DFT results

Compound & Case & Functional & Remark & Result \\
\hline
clean Si(001)-2×1 with rebonded SB steps & reaction SiH3CH3(g) → SiH2CH3* + H* (dissociative adsorption) at the two atoms of the upper terrace's last dimer (bare Si and bare Si), 4.73 nm² cell & transition-state theory on RPBE//r2SCAN+rVV10 & r2SCAN+rVV10 missed its lab check on barriers; the steps were kept buckled, though a level form with spins is lower in some methods & base-10 logarithm of the per-site rate (s⁻¹, per free site) of barrier crossing from the gas at 1 Torr and 400 °C -0.7; base-10 logarithm of the per-site rate (s⁻¹, per free site) of barrier crossing from the gas at 1 Torr and 600 °C -0.1; base-10 logarithm of the per-site rate (s⁻¹, per free site) of barrier crossing from the gas at 1 Torr and 800 °C 0.4; base-10 logarithm of the per-site rate (s⁻¹, per free site) of barrier crossing from the gas at 1 Torr and 1000 °C 0.7 \\
α-cristobalite SiO2(101) with 4.9 single silanols per nm² & reaction O-SiH3* + NH3 → O-SiH2(NH2)* + H2 (co-reactant's ligand exchange; following O-H* + SiH3(NiPr2) → O-SiH3* + HNiPr2; the grafted Si is bonded to one O of the surface), 1.63 nm² cell & transition-state theory on HSE06-D3(BJ)//r2SCAN+rVV10 & r2SCAN+rVV10 missed its lab check on barriers; a higher saddle may lie on the way & base-10 logarithm of the per-site rate (s⁻¹, per free site) of barrier crossing from the gas at 1 Torr and 100 °C -6.8; base-10 logarithm of the per-site rate (s⁻¹, per free site) of barrier crossing from the gas at 1 Torr and 200 °C -5.3; base-10 logarithm of the per-site rate (s⁻¹, per free site) of barrier crossing from the gas at 1 Torr and 300 °C -4.4; base-10 logarithm of the per-site rate (s⁻¹, per free site) of barrier crossing from the gas at 1 Torr and 400 °C -3.7; log10(k/s⁻¹) from the adsorbed state at 100 °C -5.6; log10(k/s⁻¹) from the adsorbed state at 200 °C -2.3 \\